Computed values

amorphous InGaZnO_x (In/Ga/Zn molar ratio 3/1/1), O atom (bonded to 3 In and 1 Zn at 1.98 to 2.22 Å), no defects, quench #8 / LAK on r²SCAN geometries (remark: such values missed their lab check; a learned potential made the glass; the sign means little, as η is near 1) / quadrupole coupling C_Q of ¹⁷O -0.84 MHz
amorphous InGaZnO_x (In/Ga/Zn molar ratio 2/1/1), O atom (bonded to 1 In, 1 Ga and 1 Zn; to 1 In, 1 Ga and 2 Zn without the defect; 2.92 Å from the defect) at an O vacancy (charge +2; the missing O was bonded to 1 In, 2 Ga and 1 Zn; nearest metals Ga at 2.1 Å, Ga at 2.3 Å, In at 2.7 Å, Ga at 3.0 Å and Zn at 3.0 Å) / r²SCAN (remark: such values missed their lab check; a learned potential made the glass; includes a lasting rearrangement of the glass) / quadrupole coupling C_Q of ¹⁷O 2.47 MHz / field-gradient asymmetry η 0.82
a-InGaZnO4 (cooling rate 3 K/ps), O atom (bonded to 3 In and 1 Ga; 3.29 Å from the defect) at an O vacancy (charge 0; the missing O was bonded to 1 In, 1 Ga and 1 Zn; nearest metals Zn at 1.5 Å, In at 1.6 Å, Ga at 2.6 Å, Ga at 3.3 Å and In at 3.7 Å) / HSE06 on r²SCAN geometries (remark: such values missed their lab check; a learned potential made the glass) / quadrupole coupling C_Q of ¹⁷O 3.51 MHz
amorphous In-Zn oxide (In:Zn = 2:1), O atom (bonded to 2 In and 1 Zn at 1.90 to 2.08 Å), defect-free, quenched sample 7 / LAK on r²SCAN geometries (remark: such values missed their lab check; a learned potential made the glass) / quadrupole coupling C_Q of ¹⁷O 4.83 MHz
amorphous InGaZnO_x (In/Ga/Zn molar ratio 1/4/1), O atom (bonded to 2 Ga and 2 Zn at 1.87 to 2.20 Å), no defects, quench #4 / r²SCAN with semicore states (remark: such values missed their lab check; a learned potential made the glass) / quadrupole coupling C_Q of ¹⁷O -3.97 MHz
amorphous InGaZnO_x (In/Ga/Zn molar ratio 3/2/1), O atom (bonded to 1 In and 2 Ga; 2.65 Å from the defect) at interstitial H (charge +1; as a hydroxyl; nearest metals Ga at 2.2 Å, Ga at 2.4 Å, Zn at 2.5 Å, In at 3.0 Å and In at 3.0 Å) / HSE06 on r²SCAN geometries (remark: such values missed their lab check; a learned potential made the glass) / quadrupole coupling C_Q of ¹⁷O 6.53 MHz
amorphous In-Ga-Zn oxide (In:Ga:Zn = 10:1:1), O atom (bonded to 4 In; 2.54 Å from the defect) at an O vacancy (charge 0; the missing O was bonded to 4 In; nearest metals In at 1.7 Å, In at 2.0 Å, In at 2.5 Å, In at 2.9 Å and Zn at 3.7 Å) / LAK on r²SCAN geometries (remark: such values missed their lab check; a learned potential made the glass; the sign means little, as η is near 1) / quadrupole coupling C_Q of ¹⁷O -1.62 MHz
indium gallium oxide (amorphous, 1 In per 5 Ga), O atom (bonded to 3 Ga; 3.16 Å from the defect) at interstitial H (charge -1; as a hydroxyl; nearest metals Ga at 2.6 Å, In at 2.7 Å, Ga at 2.8 Å, Ga at 2.9 Å and Ga at 3.2 Å) / LAK on r²SCAN geometries (remark: such values missed their lab check; a learned potential made the glass; metals trap two of the electrons, and in HSE06 such forms are almost never as stable as charge +1; includes a lasting rearrangement of the glass) / quadrupole coupling C_Q of ¹⁷O 5.18 MHz
gallium zinc oxide (amorphous, 1 Ga per 1 Zn), O atom (bonded to 2 Ga and 1 Zn; 3.61 Å from the defect) at interstitial H (charge +1; as a hydroxyl; nearest metals Ga at 2.3 Å, Zn at 2.4 Å, Zn at 2.5 Å, Ga at 2.7 Å and Ga at 2.8 Å) / LAK on r²SCAN geometries (remark: such values missed their lab check; a learned potential made the glass) / quadrupole coupling C_Q of ¹⁷O 4.22 MHz
amorphous InGaZnO_x (In/Ga/Zn molar ratio 2/3/1), O atom (bonded to 1 In and 2 Ga; 3.16 Å from the defect) at an O vacancy holding two H (charge 0; as two H on metals; the missing O was bonded to 1 In, 2 Ga and 1 Zn; nearest metals Ga at 2.0 Å, Ga at 2.2 Å, In at 2.3 Å, Zn at 2.8 Å and Ga at 3.4 Å) / r²SCAN (remark: such values missed their lab check; a learned potential made the glass) / quadrupole coupling C_Q of ¹⁷O 4.99 MHz / field-gradient asymmetry η 0.55
gallium zinc oxide (amorphous, 5 Ga per 1 Zn), O atom (bonded to 3 Ga and 1 Zn; 3.06 Å from the defect) at an O vacancy with one H 3.9 Å away (charge -1; as H on metal; the missing O was bonded to 2 Ga and 2 Zn; the metals nearest to the vacant site are Ga at 1.4 Å, Ga at 1.7 Å, Ga at 2.1 Å, Ga at 3.0 Å and Ga at 3.6 Å) / HSE06 on r²SCAN geometries (remark: such values missed their lab check; a learned potential made the glass; metals trap two of the electrons) / quadrupole coupling C_Q of ¹⁷O -2.03 MHz
amorphous In-Ga-Zn oxide (In:Ga:Zn = 2:1:3), O atom (bonded to 2 In and 2 Zn; 3.29 Å from the defect) at an O vacancy (charge +2; the missing O was bonded to 2 In and 2 Zn; nearest metals In at 2.4 Å, In at 2.4 Å, Zn at 2.6 Å, Zn at 3.4 Å and Zn at 3.5 Å) / HSE06 on r²SCAN geometries (remark: such values missed their lab check; a learned potential made the glass) / quadrupole coupling C_Q of ¹⁷O 4.06 MHz